Within r2SCAN, tetragonal HfRh8 in I4/mmm, no. 139 is found to have a wavelength (dip in reflectance) of 420 nm and a reflectance (dip in reflectance) of 62 %.

Within r²SCAN+rVV10, trigonal Ce2GeCl2 in P-3m1, no. 164 is found to have an energy above hull of 0.0 meV/atom, a cohesive energy of 4.97 eV/atom and a density of 4.90 g/cm³.

Ag2PdP2O7 in C2/c was studied in r2SCAN, where its electron mass (along c) equals 1.2 m_e, its electron mass (along b) equals 2.9 m_e and its electron mass (normal to the bc plane) equals 14 m_e.

tetragonal Pd5Au2Te in I4/mmm, no. 139 was studied in r2SCAN, where its energy of formation equals -0.2 eV per atom.

monoclinic Cs3Ho2TmTe6 in C2/m, no. 12 was studied in r²SCAN+rVV10, where its volume equals 38 Å³ per atom.

Co2Ni9Zn in P4/mmm was studied in r2SCAN, where its elastic constant (C11) equals 279 GPa, its elastic constant (C12) equals 185 GPa, its elastic constant (C13) equals 164 GPa, its elastic constant (C33) equals 287 GPa, its elastic constant (C44) equals 136 GPa and its elastic constant (C66) equals 152 GPa.

Within r²SCAN+rVV10, monoclinic MnTeSe4 in C2/m, no. 12 is found to have an elastic constant (C46) of -2.5 GPa.

rhombohedral Ag6BiCl12 in R-3, no. 148 was studied in HSE06, where its sizes of the largest moments within atomic spheres (Ag) equals 0.22 μB and its sizes of the largest moments within atomic spheres (Cl) equals 0.20 μB.

Within r2SCAN, tetragonal TaPd5Zn in P4/mmm, no. 123 is found to have a resistivity times mean free path along worst axis of 34.6 ×10⁻¹⁶ Ω m².

tetragonal Pd6CuAl in P4/mmm, no. 123 was studied in r2SCAN, where its states at the Fermi level equals 0.92 per eV per atom.

Within r²SCAN+rVV10, orthorhombic K2RaCl4 in Cmcm, no. 63 is found to have a nearest neighbours (K–Cl) of 3.00 Å and a nearest neighbours (Ra–Cl) of 3.12 Å.

Within r²SCAN+U shifted to the HSE06 gap, BaIn2UBr8 in P2/m is found to have a calculated onset above band gap of 0.17 eV, an onset of direct absorption at 10 per μm of 4.53 eV, a direct absorption at 589 nm of 0.00 per μm and an efficiency of an ideal solar cell 0.5 μm thick by direct absorption of 14.3 %.